Computed values

## PbCl$_2$ in P4$_2$/mnm, no. 136, same cell size and shape as PbBr$_2$
DFT (PBE) results
calculated band-gap energy: 3.20 eV
expt.: unstrained PbCl2 (orthorhombic, Pnma): band gap = 4.88 eV (298 K)

## MgHfSi$_2$O$_7$ in C2, no. 5, under biaxial strain of -1.2% in the (010) plane
DFT (PBEsol) results
calculated band-gap energy: 4.64 eV

## ordered Ge$_{0.5}$Sn$_{0.5}$SSe, nanosheet
LDA (VWN) results
calculated band-gap energy: 0.33 eV

## InGa$_3$Al$_2$N$_6$ in Cm, no. 8, under biaxial strain of +1% in the (001) plane
DFT (PBE) results
calculated band-gap energy: 1.64 eV